compound, case, theory, theoretical widest gap near the Fermi level [eV], theoretical gap between filled and empty levels [eV]
GeTiO3, "aluminum substitutional on germanium (AlGe) in a sheet, on 1 of 6 sublattice sites", PBE, 1.749, 0.000